{"formula": "clean Ge(001)-(2×1)", "case": "reaction GeH3C4H9(g) → GeH2C4H9* + H* (dissociative adsorption) at neighbouring atoms of two dimers in one row (bare Ge and bare Ge), slab model with a 2.56 nm² lateral cell", "xc": "r2SCAN+rVV10", "remark": "a state with two lone dangling bonds may have a lower, spin-polarized form", "interatomic distance of the newly created Ge-Ge bond in the reaction product [Å]": 2.42, "r(H-Ge), bond formed, in the product geometry [Å]": 1.55}